Simulation summary

Formula	Symmetry	System	Functional	Remark	Result
Ni2AuZn	Pmmn	(100) surface, 8.5 Å film	hybrid DFT (HSE06)	-	calculated E_gap 0.0 eV
FeSbZr	P6_3mc, No. 186	(11-20) surface plane, 6.5 Å film	DFT (PBEsol)	-	density of states N(E) averaged over approximately EF ± 0.2 eV 0.871 states/eV per atom; spin polarisation of the electronic states near the Fermi level -52.39 %; maximum local spin moment 2.154 μB
Li2O	Fm-3m	Mn substituting for Li, 1 in 32	DD-RSH-CAM	doubtful	net spin magnetisation per cell 6 μB
MgO6Sc2Sn	P-3m1, No. 164	-	MACE-MPA-0 (machine-learned potential)	doubtful: it relaxed to a cell whose proportions differ from the given one's by over 8%	polycrystalline shear modulus in the Voigt-Reuss-Hill approximation 28.37 GPa; isotropic Young's modulus in the Voigt–Reuss–Hill (VRH) scheme 72.13 GPa; stiffness matrix element C11 180.1 GPa; stiffness matrix element C12 89.11 GPa; stiffness matrix element C13 37.58 GPa; stiffness matrix element C33 26.94 GPa
CaLiSb	Pnma, No. 62	neutral interstitial calcium (Ca_i), 24-atom cell, from the pure elements	DFT (r2SCAN)	doubtful	energy of formation 3.4 eV
Zr5Pb3O	P63/mcm	Cl substituting for O, 1 in 4	hybrid DFT (HSE06)	-	substitution energy 2.7 eV
Zr4MoIr3	I4/mmm	-	DFT-LDA	-	density of states N(E) averaged over approximately EF ± 0.4 eV 0.528 states/eV per atom
S2SnSr	Cm, No. 8	(010) surface plane, 8.8 Å film	DFT-LDA	-	calculated direct band gap 0.870 eV
Au4In	C2/m, No. 12	-	DFT (PBEsol)	-	density of states N(E) averaged over approximately EF ± 0.4 eV 0.295 states/eV per atom
AlCl6Fr2Na	Fm-3m, No. 225	calcium dopant on a sodium site (Ca_Na), 1 in 4	PET-MAD-S 1.6 (machine-learned potential)	-	substitution energy 0.2 eV
Mn3P	Cmcm, No. 63	-	r²SCAN+rVV10	not the ground state	density of states N(E) averaged over approximately EF ± 0.2 eV 0.625 states/eV per atom; spin polarisation of the electronic states near the Fermi level -12.52 %; maximum local spin moment 3.590 μB
Al2Ti	Pmmn, No. 59	(100) surface plane, 6.2 Å film	DFT (r2SCAN)	-	surface energy γ 1.5 J/m2